rev-vdW-DF2//r2SCAN+rVV10 predicts that the etch step (*Si)2(*SiH)SiH + CF2(g) → (*Si)2SiH-CF2-*SiH (CF2 inserting into the Si-Si dimer bond) on Si(100)-(2×1), with one H on each dimer atom (1.18 nm² cell) (remark: not checked against measurements) has an adsorption energy before reaction (negative if bound) of -0.15 eV and a product energy with respect to the separated reactants of -2.41 eV. r2SCAN+rVV10 gives the reaction O-Zr(C5H5)(NMe2)2* + O3 → O-Zr(C5H5)(NMe2)(NMeCH2-OOOH)* (oxidant's insertion; following O-H* + ZrCp(NMe2)3 → O-Zr(C5H5)(NMe2)2* + HNMe2; the grafted Zr is bonded to one O of the surface) on α-cristobalite SiO2(101) with 4.9 single silanols per nm² (1.63 nm² cell) (remark: not checked against measurements; an electron probably moves on adsorption; the surface has already gained unpaired spins) an adsorption energy before reaction (negative if bound) of -1.12 eV. HSE06-D3(BJ)//r2SCAN+rVV10 predicts that the reaction SiH2Cl2(g) + H* → SiH2Cl* + HCl(g) (exchange with a surface group; the two bonds swap partners) at a surface Ge atom on H-covered Ge(110) (1.36 nm² supercell) (remark: not checked against measurements) has an adsorption energy before reaction (negative if bound) of -0.37 eV, a ΔE$_{rxn}$ from the separated reactants to the separated products of 0.36 eV, an energy change from separated reactants to products still adsorbed on the surface of 0.17 eV and a desorption energy of the gaseous product of 0.19 eV. rev-vdW-DF2//r2SCAN+rVV10 gives the reaction O-H* + SiMe3(NMe2) → O-SiMe3* + HNMe2 (first ligand exchange) on Si0.5Ge0.5(100), with OH on each dimer's Si and H on its Ge, on alternate sides of the row (1.22 nm² cell) (remark: not checked against measurements; one random arrangement of the alloy) an adsorption energy before reaction (negative if bound) of -0.81 eV, a ΔE$_{rxn}$ from the separated reactants to the separated products of -0.94 eV, a reaction energy from separated reactants to separated products, best site found of -0.98 eV, an energy change from separated reactants to products still adsorbed on the surface of -1.25 eV and a desorption energy of the gaseous product of 0.30 eV.